Calculated properties

At the r2SCAN+rVV10 level, B3Nb [C2/c] shows a magnetic moment of 0.00 μB per atom.
At the r2SCAN meta-GGA level, AuPt31S32 [Immm] shows a formation energy of -0.53 eV per atom.
At the r2SCAN meta-GGA level, the Ag5Al4 (010) surface [Cmcm] shows a surface energy of 0.85 J/m².
At the HSE06 hybrid DFT level, O2Sb3Se3 [I4/mmm] shows a calculated band gap of 0.06 eV.
At the r2SCAN+U level, wurtzite MnO shows a density of 4.43 g/cm³ and an energy above competing phases of -57 meV/atom. As measured, MnO (Fm-3m) has a density of 5.46 g/cm³ (298 K).
According to r2SCAN meta-GGA, the Al2GdNi (130) surface [Cmcm] has a surface energy of 1.46 J/m².
At the r2SCAN meta-GGA level, NdPd2Si [Pnma] (remark: 4f moments left out) shows a magnetic moment of 0.00 μB per atom.
According to r2SCANh, Mg16HfSn7Ge8P32 [I-4] has a calculated band gap with spin-orbit coupling of 2.09 eV, a density of 3.29 g/cm³ and an energy above competing phases of 29 meV/atom.